harmonic transition-state theory on RPBE//rev-vdW-DF2 run on CH2CCH* → CHCCH* + H* on Mo(321) finished: log10 of the rate constant of the forward reaction in s⁻¹ at 200 °C = 8.3, log10 of the rate constant of the forward reaction in s⁻¹ at 300 °C = 9.1, log10 of the rate constant of the forward reaction in s⁻¹ at 400 °C = 9.7, log10 k_b (s⁻¹ per site, unit coverages) at 300 °C = 4.4
transition-state theory on r2SCAN+rVV10 run on bare W(110), reaction HfCp2Me2 → Hf(C5H5)2Me* + Me* (HfCp2Me2 = bis(cyclopentadienyl)dimethylhafnium) at a full inhibitor layer of butanal (bound by butanal → C4H7O* + ½ H2; 4.0 per nm²), 1.48 nm² cell, gas at 10 Pa (remark: not checked against measurements; from a constrained structure, not a true saddle; other bonds change too; the inhibitors move aside, over an unknown barrier; the top may be a constrained point on the way into the layer; with estimated vibrations) finished: Arrhenius activation energy of the reaction from the adsorbed state at 250 °C = 0.27 eV, log10 of the prefactor of the reaction from the adsorbed state in s⁻¹ at 250 °C = 12.1, log10(k/s⁻¹) from the adsorbed state at 250 °C = 9.4, log10 of the reaction probability per impingement at T = 250 °C = -4.5